| Formula | Space group | System | Theory | Remark | Result |
|---|---|---|---|---|---|
| quartz (silicon(IV) oxide) | P3221 | C_{O}–N_{O} center, charge +1 | r2SCAN | such values missed their lab check; the frozen core may make Si's shifts 10 to 20% too large | Si 2p XPS binding energy shift from the pristine host (initial-state approximation, one atom 1.9 Å away from the defect center) 1.10 eV; Si 2p XPS binding energy shift from the pristine host (initial-state approximation, one atom 2.0 Å away from the defect center) 1.06 eV; Si 2p XPS binding energy shift from the pristine host (initial-state approximation, one atom 2.6 Å away from the defect center) 1.31 eV; Si 2p XPS binding energy shift from the pristine host (initial-state approximation, one atom 3.0 Å away from the defect center) 1.62 eV |
| am-InGaZnO4 | - | Ga atom (bonded to 4 O; 2.79 Å from the defect) at interstitial H (charge -1; as H on metal; nearest metals Zn at 1.6 Å, Zn at 1.7 Å, Ga at 2.5 Å, Ga at 2.8 Å and In at 3.5 Å) | HSE06 on r2SCAN geometries | such values missed their lab check; a learned potential made the glass; usually not the lowest form at this charge; includes a lasting rearrangement of the glass | nuclear quadrupole coupling constant C_Q of ⁷¹Ga 26.4 MHz |